Computed values

Crystal & Symmetry & Case & Functional & Calculated E$_{gap}$ [eV] \\
\hline
Cs2KGaF6 & Fm-3m & on the lattice of Rb2KGaF6 & BLYP & 6.64 \\